Relaxed structures from a DFT study of a free-standing (100) film of 8 cation layers cut from tetragonal (P42/nmc) Hf0.5Zr0.5O2; indexed on a 3.6 × 3.6 × 5.2 Å cell, Hf and Zr in alternate planes, with 1 HCl taken up on each face per 37 Å² cell

They can include metastable forms, forms that only their symmetry keeps from distorting, and reference structures, such as a clean host or a free molecule. Many lattices were held, and may come from another functional. Learned potentials proposed many of the starting structures, and made any amorphous part.

A film (2 Cl, 2 H, 8 Hf, 32 O and 8 Zr atoms), relaxed in r2SCAN+rVV10:
52
Lattice="5.1805 0 0 0 7.1601 0 0 0 31" pbc="T T F"
Cl 2.727 6.836 7.012
H 4.237 5.185 8.239
O 0.995 1.869 9.11
O 4.014 4.777 9.086
Hf 2.167 0.211 9.297
O 3.481 1.842 9.251
O 1.369 5.421 9.422
Zr 2.228 3.544 9.506
Hf 4.806 1.802 10.754
O 3.492 6.996 10.838
O 0.87 0.152 11.039
Zr 5.039 5.394 10.953
O 0.838 3.477 11.087
O 3.448 3.601 11.126
O 4.145 1.639 12.717
O 1.413 5.376 12.694
Zr 2.528 0.01 12.841
O 4.018 5.417 12.837
Hf 2.471 3.635 12.942
O 1.604 1.819 13.028
Zr 5.171 1.775 14.513
O 3.621 0.025 14.632
O 3.626 3.543 14.589
O 1.018 3.65 14.637
Hf 5.118 5.384 14.561
O 1.026 7.1 14.55
O 1.579 1.721 16.364
O 4.151 1.828 16.412
O 4.156 5.347 16.368
Hf 2.659 7.147 16.439
Zr 2.605 3.596 16.488
O 1.571 5.432 16.451
O 0.99 3.553 17.971
Hf 0.125 1.736 18.059
Zr 0.067 5.361 18.16
O 3.758 7.115 18.164
O 3.63 3.734 18.284
O 1.183 7.156 18.307
O 4.327 1.771 19.874
O 1.756 1.895 19.913
O 1.724 5.219 19.962
Zr 2.736 7.138 20.047
Hf 2.969 3.57 20.247
O 4.282 5.536 20.163
Zr 0.366 1.828 21.495
O 1.224 7.11 21.578
Hf 0.427 5.16 21.704
O 4.294 3.529 21.75
O 3.759 0.596 21.914
O 1.599 3.502 21.891
H 3.538 0.186 22.761
Cl 5.046 5.698 23.988

A film (2 Cl, 2 H, 8 Hf, 32 O and 8 Zr atoms), relaxed in r2SCAN+rVV10:
52
Lattice="5.1805 0 0 0 7.1601 0 0 0 31" pbc="T T F"
Cl 2.707 6.838 6.979
H 4.214 5.183 8.207
O 0.974 1.876 9.078
O 3.995 4.774 9.054
O 3.46 1.846 9.218
Hf 2.147 0.218 9.264
O 1.35 5.425 9.39
Zr 2.207 3.545 9.477
Hf 4.784 1.806 10.725
O 3.474 6.998 10.802
Zr 5.019 5.402 10.914
O 0.853 0.158 11.003
O 0.817 3.483 11.061
O 3.425 3.595 11.099
O 4.141 1.618 12.687
O 1.376 5.392 12.664
Zr 2.512 0.022 12.813
O 3.983 5.416 12.796
Hf 2.441 3.657 12.913
O 1.601 1.829 13.002
Zr 5.163 1.787 14.487
Hf 5.086 5.398 14.51
O 1.006 7.107 14.529
O 3.601 0.006 14.605
O 3.604 3.549 14.554
O 0.993 3.67 14.6
O 1.539 1.754 16.327
Hf 2.642 0.055 16.415
O 4.151 1.815 16.358
O 4.172 5.329 16.358
O 1.631 5.445 16.425
Zr 2.602 3.565 16.463
O 0.999 3.571 17.964
Zr 0.144 5.417 18.038
O 3.737 0.061 18.138
Hf 0.018 1.801 18.121
O 1.163 0.069 18.27
O 3.639 3.459 18.257
O 1.739 5.291 19.872
O 4.314 5.427 19.861
Zr 2.742 0.042 20.034
O 1.771 1.947 19.987
O 4.318 1.653 20.102
Hf 2.965 3.617 20.221
Hf 0.354 5.358 21.452
O 1.242 0.037 21.568
Zr 0.435 2.02 21.701
O 4.285 3.665 21.727
O 1.586 3.718 21.862
O 3.805 6.622 21.905
H 3.544 6.974 22.764
Cl 5.101 1.499 24.021

A film (2 Cl, 2 H, 8 Hf, 32 O and 8 Zr atoms), relaxed in r2SCAN+rVV10:
52
Lattice="5.1805 0 0 0 7.1601 0 0 0 31" pbc="T T F"
Cl 2.763 0.297 7.008
H 4.289 1.958 8.253
O 4.033 2.346 9.099
O 1.036 5.289 9.122
O 3.513 5.311 9.267
Hf 2.193 6.956 9.298
O 1.374 1.733 9.4
Zr 2.248 3.599 9.504
O 3.5 0.181 10.845
Zr 4.832 5.356 10.775
Hf 5.046 1.764 10.944
O 0.876 7.044 11.036
O 3.455 3.522 11.124
O 0.848 3.643 11.074
O 1.433 1.79 12.713
O 4.111 5.492 12.738
O 4.045 1.739 12.817
Zr 2.523 7.154 12.836
Hf 2.479 3.544 12.938
O 1.567 5.341 12.98
O 1.009 0.025 14.544
Hf 5.169 5.375 14.511
Zr 5.126 1.772 14.555
O 1.012 3.536 14.635
O 3.62 3.622 14.593
O 3.606 7.153 14.625
O 1.615 1.703 16.427
O 4.164 1.838 16.414
O 1.561 5.416 16.369
O 4.175 5.368 16.364
Hf 2.67 7.111 16.439
Zr 2.601 3.596 16.485
O 0.964 3.556 17.961
Hf 0.158 1.705 18.067
Zr 0.039 5.346 18.149
O 3.767 7.128 18.168
O 3.593 3.769 18.283
O 1.195 7.108 18.304
O 4.326 1.787 19.867
O 1.746 1.883 19.889
O 1.728 5.209 19.987
Zr 2.73 7.12 20.046
O 4.282 5.531 20.163
Hf 2.966 3.558 20.251
Zr 0.359 1.822 21.49
O 1.214 7.109 21.573
Hf 0.427 5.149 21.705
O 4.288 3.527 21.759
O 3.747 0.596 21.907
O 1.594 3.479 21.89
H 3.518 0.195 22.755
Cl 5.07 5.7 23.992
